Task: estimate the HSE06 on r²SCAN geometries result for a Zn atom (bonded to 4 O; 3.59 Å from the defect) at an O vacancy holding one H (charge -1; as H on metal; the missing O was bonded to 1 In and 3 Zn; nearest metals Zn at 1.5 Å, Zn at 1.8 Å, In at 2.0 Å, Zn at 2.5 Å and Zn at 3.1 Å) in a-InZnO (In:Zn = 1:3) (remark: such values missed their lab check; a learned potential made the glass; it may ionize in a larger cell; metals trap two of the electrons, and in HSE06 such forms are almost never as stable as charge +1).
Answer: C_Q(⁶⁷Zn) 24.7 MHz

Task: estimate the ωB97M-V//r²SCAN+rVV10 result for Mg(EtCp)2 adsorbed on α-cristobalite SiO2(101) with 4.9 single silanols per nm² (molecular adsorption, coverage 0.61 nm⁻²) (remark: the same calculation in r2SCAN+rVV10 missed its lab check).
Answer: adsorption energy E_ads (negative = exothermic) -0.99 eV

Task: estimate the rev-vdW-DF2 result for an antiparallel bilayer of MoSe2 in AbA BaB stacking (atomic planes listed from the bottom, A/B/C for anions and a/b/c for cations) (remark: not checked against measurements).
Answer: energy of the valence band top measured from the vacuum level above -5.366 eV and conduction band minimum relative to the top vacuum level -4.198 eV

Task: estimate the optB88-vdW//rev-vdW-DF2 result for SiH3N(C(CH3)(NCH3))(CH3)* → SiH2N(C(CH3)(NCH3))(CH3)* + H* on the Ru(0001) surface (remark: the same calculation in rev-vdW-DF2 missed its lab check; it probably has a faster way to split; no saddle, as the path falls straight to the products; a reactant or product has no intact minimum).
Answer: barrier along the proposed path, relative to the gas-phase reactant -3.11 eV

Q: What does ωB97M-V//r²SCAN+rVV10 give for the reaction H* + H* → H2(g) (recombinative desorption) at the two atoms of one dimer (Si-H and Si-H) on Si0.75Ge0.25(001)-2×1 with H surface coverage, in-plane lattice constant fixed to that of Si (ε = −1.0%) (2.36 nm² surface cell) (remark: not checked against measurements; one random arrangement of the alloy)?
A: The overall reaction energy, products separated is 2.34 eV, the ΔEr to the adsorbed product state, prior to desorption is 2.27 eV and the desorption energy of the gas-phase product is 0.08 eV.

Q: What does PBEsol on r²SCAN+rVV10 geometries give for RP-phase Ca2HfO4 ((001) film under -2% biaxial strain, Pbca, axes of the ideal Ruddlesden-Popper cell with a ≤ b) (remark: this method missed its lab check)?
A: The high-frequency dielectric constant along a is 4.07, the ε∞ (E ∥ b) is 4.07 and the optical dielectric constant along the c axis is 4.03.

Q: What does r²SCAN+rVV10 give for the reaction 1/2 Br2(g) → Br(surface) on Br-covered Al(111) at a coverage of 4.8 Br atoms/nm², starting from the clean surface (0.83 nm² surface cell) (remark: this method missed its lab check; a rebuilt layer, which a real surface needn't reach)?
A: The average reaction energy from zero to this coverage is -1.89 eV and the average reaction energy from 3.6 per nm² to this coverage is -2.02 eV.

Q: What does r²SCAN give for substitutional P solute on the Zr site at the (0001) deformation fault (I2) in zirconium (P6_3/mmc, no. 194) (remark: not checked against measurements)?
A: The segregation energy at the site closest to the fault plane (negative = bound) is -0.512 eV.

Q: What does RPBE-D3//r²SCAN+rVV10 give for BCl3 on dimer-reconstructed diamond(100) (2×1) with a single H on each dimer atom (molecular adsorption, coverage 0.99 nm⁻²) (remark: not checked against measurements)?
A: The adsorption energy E_ads (negative = exothermic) is -0.30 eV.

Q: What does RPBE//rev-vdW-DF2 give for CH3OH/β-Mo2N(001) (mixed Mo/N termination) (remark: the same calculation in rev-vdW-DF2 missed its lab check)?
A: The E_ads (negative if bound) is -0.33 eV and the reaction energy to form it from the gases CH4, H2O and H2 is 0.96 eV.

Q: What does transition-state theory on ωB97M-V//r²SCAN+rVV10 with a CCSD(T) cluster correction give for the reaction SiH2Cl2(g) + Cl* → H* + SiHCl3(g) (exchange with a surface group; the two bonds swap partners) at a surface Ge atom on Cl-passivated Ge(110) (1.36 nm² surface cell) (remark: not checked against measurements; includes the strain of a crowded layer)?
A: The log10 of the rate in s⁻¹ per unoccupied site for gas-phase reactant at 1 Torr crossing the barrier at 300 °C is -16.7, the log10 of the rate in s⁻¹ per unoccupied site for gas-phase reactant at 1 Torr crossing the barrier at 400 °C is -14.1, the log10 of the rate in s⁻¹ per unoccupied site for gas-phase reactant at 1 Torr crossing the barrier at 500 °C is -12.1, the log10 k_ads→TS (k in s⁻¹) at 300 °C is -8.8, the log10 k_ads→TS (k in s⁻¹) at 400 °C is -5.9 and the log10 k_ads→TS (k in s⁻¹) at 500 °C is -3.7.

Q: What does ωB97M-V/SMD//B3LYP-D4 give for the second activated complex formed as HF acts with H3O⁺ to break the Si–O bond of Si(OSiH3)2(OH)-OH (a cluster mimicking SiO2) in aqueous solution (3 further explicit waters, etchant at 1 mol/L, its parts already together, associative path; at this point: H transfer)?
A: The Si-O WBO (bond to leaving group) is 0.73, the charge of the central Si in Knizia's intrinsic atomic orbital scheme is 1.92 e and the leaving O atom charge (IAO) is -0.91 e.

Task: estimate the scalar-relativistic ωB97M-V result for an isolated pair of neutral Tc atoms (lowest electronic state found, head-on collision, by centre-of-mass energy) (remark: not checked against measurements).
Answer: r_min(E = 1 eV) 1.645 Å, r_min(E = 3 eV) 1.589 Å, r_min(E = 10 eV) 1.475 Å, r_min(E = 30 eV) 1.321 Å, r_min(E = 100 eV) 1.109 Å and r_min(E = 300 eV) 0.903 Å

Q: What does r²SCAN give for a Ga atom (bonded to 5 O; 3.40 Å from the defect) at interstitial H (charge -1; as a hydroxyl; nearest metals Ga at 2.4 Å, Ga at 2.4 Å, Ga at 2.8 Å, Ga at 3.2 Å and Ga at 3.4 Å) in a-Ga2O3 (remark: such values missed their lab check; a learned potential made the glass; metals trap two of the electrons, and in HSE06 such forms are almost never as stable as charge +1; includes a lasting rearrangement of the glass)?
A: The quadrupole interaction constant C_Q of the ⁷¹Ga nucleus is -23.4 MHz and the asymmetry parameter η of the electric field gradient tensor is 0.42.

Task: estimate the HSE result for Hf-site Ni in monoclinic hafnia (P2_1/c, no. 14) (charge 0, spin 1, about C1 symmetry, nucleus: Hf with 7 O at 2.03 to 2.21 Å, 4.11 Å from the atom with the most spin) (remark: hardly checked against measurements for such a metal; the ground state is unsure; the isotropic part lacks core polarization).
Answer: smallest-magnitude principal value of the ¹⁷⁷Hf hyperfine tensor -7.62 MHz, principal component of A(¹⁷⁷Hf) with the second-largest magnitude -7.96 MHz and ¹⁷⁷Hf HFC principal value Aii (greatest in magnitude) -8.55 MHz

Task: estimate the HSE06 on r²SCAN+rVV10 geometries result for a free-standing ZrO2 slab (parent phase: polar orthorhombic Pca21, orientation: (011), cation layers: 6) (3 adsorbed H2O per face in a 38 Å² cell, negative face given 1 H⁺ taken from the positive face, polar direction c) (remark: not checked against measurements; rough, as the bare film leaves this phase).
Answer: reaction energy per cell of the bare film taking up H2O (negative when exothermic) -5.471 eV